Simulation summary

HSE06 run on AgN4NaPa2 in P-3m1 finished: ε(0) = 18.8
Boltzmann transport at a constant relaxation time (r2SCAN's bands fitted to HSE06's, with spin-orbit coupling) run on CdCu2S4Si in Pc finished: thermoelectric power factor (PF) anisotropy ratio, best/worst axis, with electron doping optimized for the best axis (T = 600 K) = 1.2, peak σS² along the most favourable axis relative to σS² along the least favourable axis at equal p-type doping (600 K) = 2.1, N_v*K* (p = 10²¹ cm⁻³, T = 600 K) = 1.4
Boltzmann transport in two models of scattering (r2SCAN's bands fitted to HSE06's, with spin-orbit coupling) run on hexagonal GeSb2Te4 in R-3m, temperature: 600, bands: hse06, doping: 20 finished: two-signed thermoelectric power at T = 600 K = -41 uV/K
r²SCAN run on N3Ta2Zn3 in R-3m finished: theoretical density = 9.90 g/cm3, E_compound − E_competing phases = 141 meV per atom, atomisation energy per atom = 4.98 eV per atom, total density of states (TDOS) at E_F = 0.31 per eV per atom
r²SCAN run on PbDyBi3Si3O13 in P3 finished: V/N = 13.8 Å³ per atom
r2SCANh run on CuV2O6 (copper(II) metavanadate) in P-1 finished: formation energy from the elements = -2.15 eV per atom
r²SCAN run on O4Ra2Si in P-3m1 finished: G = 29 GPa, Young's modulus = 75 GPa
r2SCAN+rVV10 run on Ge7Li17Mg5Pd7Te4 in R3m finished: smallest principal value of ħω_p = 0.00 eV, intermediate-to-maximum principal plasma frequency ratio = 1, solar absorptivity of a planar surface = 43 %, daylight transmittance at a film thickness of 10 nm = 87 %, −ε_1/ε_2 at 633 nm = 0.77, power reflection coefficient at 633 nm = 41 %